Simulation summary

At the r²SCAN level, HfSiO (Cmcm) shows a calculated band gap of 0.00 eV.
At the r²SCAN level, BaPd2Sn (Pnma) shows a total magnetic moment per atom of 0.00 μB/atom.
According to r²SCAN, K2ZrO2(O2) (Cmcm) has a theoretical density of 3.35 g/cc, an energy relative to competing phases of 61 meV per atom and a cohesive energy of 4.97 eV atom⁻¹.
At the r²SCAN level, La3SbN (Cmcm) shows a total magnetic moment per atom of 0.00 μB/atom.
At the r2SCAN+rVV10 level, Zn2SnO2 (P2/m) shows a theoretical density of 6.21 g/cc, an energy relative to competing phases of 116 meV per atom, a cohesive energy of 3.72 eV atom⁻¹ and a D(EF) of 0.11 per eV per atom.
According to r²SCAN, LiCd2GaO4 (Pc) has an average volume per atom of 13.3 Å³/atom.
According to r²SCAN, the (211) surface of LuCoGa (Pnma) has a surface formation energy of 1.53 J m-2.
At the r²SCAN level, NaSr5GeSe5 (Cm) shows a formation energy per atom of -1.97 eV atom⁻¹.
According to r²SCAN, Pt2Cu (P-3m1) has a shear elastic modulus of 75 GPa and an elastic modulus of 204 GPa.
According to r2SCAN+rVV10, Li4HgSn3F18 (R-3) has an average volume per atom of 11.7 Å³/atom.
According to r2SCAN with independent particles and HSE06's gap, at long wavelengths, MgBe2(PO4)2 (C2/c) (gap: HSE06, wavelength: 589, thickness: 500) has a zero-frequency IPA refractive index n(0) of 1.56 and an independent-particle birefringence Δn in the long-wavelength limit of 0.017.
According to r²SCAN, neutral V_La in Ca3LaH9 (P-3m1) has a change in net magnetic moment per vacancy of 0.00 μ_B.